r2SCAN+SOC gives a neutral Ge vacancy (next to 5 Ge, 4 Hf and 1 Ta) in Hf2TaGe6 (C222) (36-atom cell) a mean density of states in a window of roughly ±0.4 eV centred on E_F of 0.355 states/eV per atom.
DFT-PBEsol predicts that a Pb-for-Si substitution (site 1 of 3) in tetragonal Ba2MgZn3Si4 (P-4m2) (doped with 25% lead) has a mean density of states in a window of roughly ±0.4 eV centred on E_F of 0.210 states/eV per atom.
DFT-HSE06 gives tetragonal Sr2AgGa (P4/mmm) a mean density of states in a window of roughly ±0.4 eV centred on E_F of 0.570 states/eV per atom.
vdW-DF3-opt2 predicts that BaSbP2 (C2/m) has a mean density of states in a window of roughly ±0.4 eV centred on E_F of 0.145 states/eV per atom.
rVV10 predicts that a neutral Mo vacancy (site 1 of 2) in Mo3VSe8 (P-6m2) (36-atom cell) has a mean density of states in a window of roughly ±0.4 eV centred on E_F of 0.439 states/eV per atom, a spin polarization around the Fermi energy of -9.46 % and a max. atomic spin moment m_s of 0.933 μ_B.
DFT-PBEsol predicts that monoclinic RuWPt4Al8 (C2/m) has a mean density of states in a window of roughly ±0.4 eV centred on E_F of 0.489 states/eV per atom and a ΔH_mix relative to RuPt2Al4 (R-3m) and WPt2Al4 (R-3m) of 7.576 meV atom⁻¹.
DFT-r2SCAN gives an Au-for-Mo substitution in hexagonal MoAl5 (P6322) (1 out of 8) a mean density of states in a window of roughly ±0.4 eV centred on E_F of 0.224 states/eV per atom.
DFT-r2SCAN predicts that tetragonal Cu3SbSe4 (I-42m) has a mean density of states in a window of roughly ±0.4 eV centred on E_F of 0.348 states/eV per atom.